TM predicts that the (001) surface of Ag3In (Pmmn) (10.2 Å film) has a WF of 4.27 eV.
rMS-RPBEl predicts that the (100) Ni4 Pd1 surface (#12) (thickness t = 7.2 Å) has a WF of 4.41 eV.
r2SCAN-L gives the (001) lithium superoxide surface (#205) (thickness t = 12.0 Å) a WF of 5.17 eV.
WC gives the (110) Al1 Au5 Zn4 surface (#123) (thickness t = 4.5 Å) a WF of 4.51 eV.
DFT-PBEsol gives a thin (110)-oriented layer of Mn1 Mo1 V2 (thickness ≈ 8 Å, Hf substituted for the outermost Mn) a WF of 4.50 eV.
HSE12 gives the (010) Cr4 Ni1 surface (#69) (thickness t = 7.7 Å) a WF of 4.76 eV.
DFT (LDA) gives the (111) Sb1 Ti3 surface (#221) (thickness t = 11.8 Å) a WF of 4.35 eV.
WC predicts that the (100) Ga3 Rh1 Sr1 surface (#107) (thickness t = 6.5 Å) has a WF of 3.62 eV.
rev-vdW-DF2 gives the (10-10) Hf1 Si1 Ti1 surface (#189) (thickness t = 12.0 Å) a WF of 3.94 eV.
r2SCAN+SOC gives the (10-10) In1 Pd2 Ti1 surface (#194) (thickness t = 7.6 Å) a WF of 4.44 eV.
mBEEF predicts that a (11-20) film of PdSe (about 11 Å thick, with S for the outermost Se) has a WF of 5.66 eV.
DFT-r2SCAN gives the (11-20) C2 P1 Sb1 Ti4 surface (#187) (thickness t = 7.9 Å) a WF of 4.12 eV.